Calculated properties

Task: estimate the r2SCAN result for In₈TcAs₇S₃₂ (I4̄) (remark: the magnetic order is undecided).
Answer: maximum local magnetic moment 1.02 μ_B, μ_0M_s 0.02 T and energetic preference for ferromagnetism over the lowest-lying alternative ordering 0.0 meV per magnetic atom

Task: estimate the r2SCAN+U result for Mn₃Al₂Si₃O₁₂ (Ia3̄d) (remark: the magnetic order is undecided).
Answer: maximum local magnetic moment 4.36 μ_B, μ_0M_s 0.00 T and energetic preference for ferromagnetism over the lowest-lying alternative ordering -3 meV per magnetic atom

Q: What does r2SCAN give for Eu₃PbO (Pm3̄m)?
A: The maximum local magnetic moment is 6.67 μ_B, the μ_0M_s is 1.93 T, the abs(P(EF)) is 97 % and the energetic preference for ferromagnetism over the lowest-lying alternative ordering is 26 meV per magnetic atom.

Q: What does r2SCAN give for Mo2Cr3C2 (C2/m) (remark: the magnetic order is undecided)?
A: The maximum local magnetic moment is 0.72 μ_B, the μ_0M_s is 0.12 T, the abs(P(EF)) is 14 % and the energetic preference for ferromagnetism over the lowest-lying alternative ordering is 1 meV per magnetic atom.

Q: What does r2SCAN give for V₅GeSi₂ (Fmmm) (remark: the magnetic order is undecided)?
A: The maximum local magnetic moment is 0.37 μ_B, the μ_0M_s is 0.00 T, the abs(P(EF)) is 0.00 % and the energetic preference for ferromagnetism over the lowest-lying alternative ordering is -1 meV per magnetic atom.

Task: estimate the r2SCAN result for Ni5SiS2 (I4/mmm) (remark: the magnetic order is undecided).
Answer: maximum local magnetic moment 0.29 μ_B, μ_0M_s 0.00 T, abs(P(EF)) 0.00 % and energetic preference for ferromagnetism over the lowest-lying alternative ordering -2 meV per magnetic atom

Task: estimate the r2SCAN+U+rVV10 result for Mn₂Ga₂S₅ (P3̄m1).
Answer: maximum local magnetic moment 4.38 μ_B, μ_0M_s 0.00 T and energetic preference for ferromagnetism over the lowest-lying alternative ordering -30 meV per magnetic atom

Task: estimate the r2SCAN result for TaSi15B8P8 (C2) (remark: the magnetic order is undecided).
Answer: maximum local magnetic moment 0.29 μ_B and μ_0M_s 0.02 T